Computed values

TASK on r²SCAN geometries predicts that P63mc 4H-SiC with 2.78% Be occupancy of the Si sublattice (1.3×10²¹ cm⁻³) (neutral impurity under periodic boundary conditions, hexagonal-layer site surrounded by 4 C, site-symmetry group 3m, cell held at the undoped r2SCAN lattice, without spin-orbit coupling) (remark: the same calculation in HSE06 missed its lab check; another form is close in energy, and other methods may prefer it) has an optical (conductivity) effective mass of holes in the c direction (undoped host, RBA, same carrier density) of 1.01 mₑ and a m_opt,⊥c of the pristine host under rigid-band hole doping to the same carrier concentration of 1.10 mₑ.
r2SCAN predicts that α-Ga2O3 (R-3c) with Sn on 6.25% of the Ga sites (2.6×10²¹ cm⁻³) (periodic array of neutral dopants, at the undoped r2SCAN lattice, no spin-orbit coupling) (remark: the same calculation in HSE06 missed its lab check) has an optical effective mass for E ∥ c (pure host, rigid bands, equal electron count) of 0.563 mₑ and a conductivity effective mass perpendicular to c (pristine host, rigid-band model, same electron density) of 0.526 mₑ.
TASK on r²SCAN geometries gives Ta-substituted R3m InGaZnO₄ (In-site fraction 4%, dopant density 4.9×10²⁰ cm⁻³) (crystal with separate Ga and Zn layers, neutral dopants in a periodic supercell, undoped r2SCAN lattice parameters, without SOC) (remark: the same calculation in HSE06 missed its lab check) an optical effective mass for E ∥ c (pure host, rigid bands, equal electron count) of 0.444 mₑ and a conductivity effective mass perpendicular to c (pristine host, rigid-band model, same electron density) of 0.415 mₑ.
TASK on r²SCAN geometries predicts that In_Cd-doped wurtzite CdS (P63mc, 1.39% of Cd sites, 2.8×10²⁰ cm⁻³) (neutral dopants in a periodic supercell, lattice constants fixed at the undoped r2SCAN+rVV10 values, without SOC) (remark: the same calculation in HSE06 missed its lab check) has an optical effective mass for E ∥ c (pure host, rigid bands, equal electron count) of 0.306 mₑ and a conductivity effective mass perpendicular to c (pristine host, rigid-band model, same electron density) of 0.346 mₑ.
TASK on r²SCAN geometries gives GaAlAs2 (P-4m2) with Si on 12.5% of the Al sites (1.4×10²¹ cm⁻³) (ordered alloy, periodic array of neutral dopants, at the undoped r2SCAN lattice, no spin-orbit coupling) (remark: the same calculation in HSE06 missed its lab check) an optical effective mass for E ∥ c (pure host, rigid bands, equal electron count) of 0.422 mₑ and a conductivity effective mass perpendicular to c (pristine host, rigid-band model, same electron density) of 0.364 mₑ.
HSE06 on r²SCAN geometries predicts that rhombohedral InGaZnO₄ (R3m) with Ti substituting for 25% of the Zn (3.1×10²¹ dopants per cm³) (Ga and Zn on separate crystal planes, periodically arranged neutral dopants, cell fixed to the undoped r2SCAN one, site point group m, spin-orbit interaction omitted) (remark: this method missed its lab check; another form is close in energy, and other methods may prefer it) has an optical effective mass for E ∥ c (pure host, rigid bands, equal electron count) of 1.05 mₑ and a conductivity effective mass perpendicular to c (pristine host, rigid-band model, same electron density) of 0.532 mₑ.
TASK on r²SCAN geometries predicts that Si₃Ge (P-4m2) doped with indium to 3.8×10²⁰ cm⁻³ (3.12% of the germanium sites) (periodically doped ordered alloy, neutral impurities, r2SCAN cell parameters from before doping, excluding SOC) (remark: the same calculation in HSE06 missed its lab check) has an optical (conductivity) effective mass of holes in the c direction (undoped host, RBA, same carrier density) of 0.293 mₑ and a m_opt,⊥c of the pristine host under rigid-band hole doping to the same carrier concentration of 0.296 mₑ.
TASK on r²SCAN geometries predicts that Ti_Zn-doped Zn₂SnO₄ (P₄₁₂₂) at 6.25% site fraction, 1.5×10²¹ Ti/cm³ (periodic neutral impurity centers of point group 2, first coordination shell of 6 O, pristine r2SCAN lattice vectors, non-SOC calculation) (remark: the same calculation in HSE06 missed its lab check) has an optical effective mass for E ∥ c (pure host, rigid bands, equal electron count) of 0.482 mₑ and a conductivity effective mass perpendicular to c (pristine host, rigid-band model, same electron density) of 0.489 mₑ.
LAK on r²SCAN+rVV10 geometries gives P-doped 2H-WSe₂ (P63/mmc) with 2.08% of Se sites substituted (6.7×10²⁰ cm⁻³) (layered bulk crystal, periodic neutral dopants, pristine r2SCAN+rVV10 cell, no SOC) (remark: the same calculation in HSE06 missed its lab check) an optical (conductivity) effective mass of holes in the c direction (undoped host, RBA, same carrier density) of 1.14 mₑ and a m_opt,⊥c of the pristine host under rigid-band hole doping to the same carrier concentration of 0.730 mₑ.
r2SCAN predicts that InN (P63mc) with Si on 2.78% of the In sites (8.9×10²⁰ cm⁻³) (periodic array of neutral dopants, at the undoped r2SCAN lattice, no spin-orbit coupling) (remark: the same calculation in HSE06 missed its lab check) has an optical effective mass for E ∥ c (pure host, rigid bands, equal electron count) of 0.402 mₑ and a conductivity effective mass perpendicular to c (pristine host, rigid-band model, same electron density) of 0.440 mₑ.
HSE06 on r²SCAN geometries gives rhombohedral InGaZnO₄ (R3m) with P substituting for 11.1% of the Zn (1.4×10²¹ dopants per cm³) (Ga and Zn on separate crystal planes, periodically arranged neutral dopants, cell fixed to the undoped r2SCAN one, site point group m, spin-orbit interaction omitted) (remark: this method missed its lab check; the host is distorted throughout the cell; another form is close in energy, and other methods may prefer it) an optical effective mass for E ∥ c (pure host, rigid bands, equal electron count) of 0.534 mₑ and a conductivity effective mass perpendicular to c (pristine host, rigid-band model, same electron density) of 0.424 mₑ.
TASK on r²SCAN geometries predicts that Zn2SnO4 (P4122) with Sb on 3.12% of the Zn sites (7.7×10²⁰ cm⁻³) (periodic array of neutral dopants, site beside 4 O, at the undoped r2SCAN lattice, site symmetry 2, no spin-orbit coupling) (remark: the same calculation in HSE06 missed its lab check) has an optical effective mass for E ∥ c (pure host, rigid bands, equal electron count) of 0.421 mₑ and a conductivity effective mass perpendicular to c (pristine host, rigid-band model, same electron density) of 0.414 mₑ.
TASK on r²SCAN geometries predicts that GaAlAs₂ (P-4m2) at a substitutional Si doping level of 1.4×10²¹/cm³ (6.25% of As positions) (periodically doped ordered alloy, neutral impurities, r2SCAN cell parameters from before doping, excluding SOC) (remark: the same calculation in HSE06 missed its lab check) has an optical (conductivity) effective mass of holes in the c direction (undoped host, RBA, same carrier density) of 0.503 mₑ and a m_opt,⊥c of the pristine host under rigid-band hole doping to the same carrier concentration of 0.503 mₑ.
r2SCAN gives GaAlAs2 (P-4m2) with C on 1.56% of the As sites (3.4×10²⁰ cm⁻³) (ordered alloy, periodic array of neutral dopants, at the undoped r2SCAN lattice, no spin-orbit coupling) (remark: the same calculation in HSE06 missed its lab check) an optical (conductivity) effective mass of holes in the c direction (undoped host, RBA, same carrier density) of 0.465 mₑ and a m_opt,⊥c of the pristine host under rigid-band hole doping to the same carrier concentration of 0.469 mₑ.